## monoclinic O12 Pb5 Tc2 (space group C2/c)
r2SCAN meta-GGA results
calculated minimum direct band gap: 1.53 eV

## orthorhombic Al2 Ca1 O4 (space group Pmmn)
HSE06 hybrid DFT results
calculated minimum direct band gap: 6.42 eV

## Cu2ZnSiS4 (space group Pmn21)
HSE06 hybrid DFT results
calculated minimum direct band gap: 2.64 eV
crystal density: 3.95 g/cm^3
E_hull (compound itself excluded from the hull): -24 meV/atom
experiment: smallest direct gap 3.39 eV (wurtz-stannite, single crystal, E perpendicular to c, extrapolated to 0 K, piezoreflectance), density 3.94 g/cm³ (orthorhombic wurtz-stannite, observed)

## rhombohedral Ni1 O3 Sn1 (space group R-3)
HSE06 hybrid DFT results
calculated minimum direct band gap: 3.53 eV
crystal density: 6.74 g/cm^3
E_hull (compound itself excluded from the hull): 48 meV/atom

## rhombohedral Al7 Sb3 Te7 (space group R3)
r2SCAN+rVV10 results
calculated minimum direct band gap: 2.09 eV

## tetragonal Ba2 Br2 H5 K1 Na2 (space group I4/mmm)
HSE06 hybrid DFT results
calculated minimum direct band gap: 4.32 eV

## orthorhombic Ga3 N4 Sc1 (space group Cmc2_1)
HSE06 hybrid DFT results
calculated minimum direct band gap: 3.62 eV
crystal density: 5.33 g/cm^3
E_hull (compound itself excluded from the hull): 118 meV/atom

## orthorhombic Be2 Ge1 N4 Si1 (space group Pmc2_1)
r2SCAN meta-GGA results
calculated minimum direct band gap: 4.61 eV

## LiCaY3GeS4 (space group Cm)
HSEsol results
calculated minimum direct band gap: 0.67 eV
calculated E_g (with SOC): 0.54 eV
crystal density: 3.92 g/cm^3
E_hull (compound itself excluded from the hull): 71 meV/atom

## PbSc2Te4 (space group R-3m)
HSE06+D3 results
calculated minimum direct band gap: 1.46 eV
calculated E_g (with SOC): 0.42 eV
crystal density: 6.53 g/cm^3
E_hull (compound itself excluded from the hull): 79 meV/atom

## rhombohedral Al1 N4 P1 Ti1 (space group R3)
HSE06 hybrid DFT results
calculated minimum direct band gap: 3.31 eV
crystal density: 3.31 g/cm^3
E_hull (compound itself excluded from the hull): 40 meV/atom

## triclinic Lu8 O11 (space group P-1)
HSE06 hybrid DFT results
calculated minimum direct band gap: 1.29 eV